With r2SCAN+rVV10, we obtain for ScY2Sb3 (space group C2/m) a second-order elastic constant C11 of 119 GPa, a second-order elastic constant C12 of 34.8 GPa, a second-order elastic constant C13 of 48.4 GPa, a second-order elastic constant C22 of 119 GPa, a second-order elastic constant C23 of 48.5 GPa and a second-order elastic constant C33 of 105 GPa. With r2SCAN+rVV10, we obtain for half-Heusler BiPtGd a second-order elastic constant C11 of 163 GPa, a second-order elastic constant C12 of 67.4 GPa and a second-order elastic constant C44 of 44.2 GPa. Calculations on Y2InC (space group R-3m) with r2SCAN yield a second-order elastic constant C11 of 139 GPa, a second-order elastic constant C12 of 54.4 GPa, a second-order elastic constant C13 of 30.1 GPa, a second-order elastic constant C33 of 139 GPa, a second-order elastic constant C44 of 24.8 GPa and a second-order elastic constant C14 of 25.5 GPa. Calculations on Mn2Co3Si (space group Cmmm) with r2SCAN yield a second-order elastic constant C11 of 395 GPa, a second-order elastic constant C12 of 89.1 GPa, a second-order elastic constant C13 of 156 GPa, a second-order elastic constant C22 of 393 GPa, a second-order elastic constant C23 of 150 GPa and a second-order elastic constant C33 of 315 GPa. Calculations on rhombohedral gallium fluoride with r2SCAN yield a second-order elastic constant C11 of 94.1 GPa, a second-order elastic constant C12 of -20.4 GPa, a second-order elastic constant C13 of 39.0 GPa, a second-order elastic constant C33 of 148 GPa, a second-order elastic constant C44 of 74.0 GPa and a second-order elastic constant C14 of -31.7 GPa. With r2SCAN, we obtain for BaSr(SO3)2 (space group C2/c) a second-order elastic constant C11 of 75.3 GPa, a second-order elastic constant C12 of 43.9 GPa, a second-order elastic constant C13 of 27.3 GPa, a second-order elastic constant C22 of 99.1 GPa, a second-order elastic constant C23 of 28.1 GPa and a second-order elastic constant C33 of 81.9 GPa. With r2SCAN+rVV10, we obtain for ordered Sr3As1.5P0.5 (space group P21/c) a second-order elastic constant C11 of 59.3 GPa, a second-order elastic constant C12 of 28.0 GPa, a second-order elastic constant C13 of 22.8 GPa, a second-order elastic constant C22 of 80.4 GPa, a second-order elastic constant C23 of 24.8 GPa and a second-order elastic constant C33 of 43.8 GPa. With r2SCAN+U, we obtain for CrNiO3 (space group P-1) a second-order elastic constant C45 of 2.5 GPa, a second-order elastic constant C46 of -6.5 GPa and a second-order elastic constant C56 of 2.6 GPa. Calculations on TaTi5C6 (space group C2/m) with r2SCAN yield a second-order elastic constant C11 of 554 GPa, a second-order elastic constant C12 of 136 GPa, a second-order elastic constant C13 of 137 GPa, a second-order elastic constant C22 of 555 GPa, a second-order elastic constant C23 of 139 GPa and a second-order elastic constant C33 of 551 GPa. With r2SCAN, we obtain for IrSr6Ba8 (space group R-3) a second-order elastic constant C11 of 23.3 GPa, a second-order elastic constant C12 of 5.8 GPa, a second-order elastic constant C13 of 3.5 GPa, a second-order elastic constant C33 of 22.4 GPa, a second-order elastic constant C44 of 4.2 GPa and a second-order elastic constant C14 of -2.1 GPa. With r2SCAN+rVV10, we obtain for C30H32N2O2S2Si2 (space group P-1) a second-order elastic constant C44 of 2.5 GPa, a second-order elastic constant C55 of 9.4 GPa, a second-order elastic constant C66 of 5.2 GPa, a second-order elastic constant C14 of 0.8 GPa, a second-order elastic constant C15 of 6.7 GPa and a second-order elastic constant C16 of -0.2 GPa. With r2SCAN, we obtain for monazite-type samarium phosphate a second-order elastic constant C11 of 272 GPa, a second-order elastic constant C12 of 74.0 GPa, a second-order elastic constant C13 of 84.3 GPa, a second-order elastic constant C22 of 246 GPa, a second-order elastic constant C23 of 82.9 GPa and a second-order elastic constant C33 of 205 GPa. With r2SCAN, we obtain for IrCa3 (space group Pnma) a second-order elastic constant C44 of 19.1 GPa, a second-order elastic constant C55 of 27.0 GPa and a second-order elastic constant C66 of 28.0 GPa. Calculations on Ca2Si5N8 (space group P21) with r2SCAN yield a second-order elastic constant C11 of 290 GPa, a second-order elastic constant C12 of 89.4 GPa, a second-order elastic constant C13 of 53.2 GPa, a second-order elastic constant C22 of 319 GPa, a second-order elastic constant C23 of 119 GPa and a second-order elastic constant C33 of 234 GPa. Calculations on PdK4As2S8 (space group P-1) with r2SCAN+rVV10 yield a second-order elastic constant C44 of 10.6 GPa, a second-order elastic constant C55 of 8.3 GPa, a second-order elastic constant C66 of 8.6 GPa, a second-order elastic constant C14 of -0.2 GPa, a second-order elastic constant C15 of -1.4 GPa and a second-order elastic constant C16 of -0.2 GPa. Calculations on ZnMn2S4 (space group Fd-3m) with r2SCAN yield a second-order elastic constant C11 of 87.1 GPa, a second-order elastic constant C12 of 81.3 GPa and a second-order elastic constant C44 of 44.5 GPa.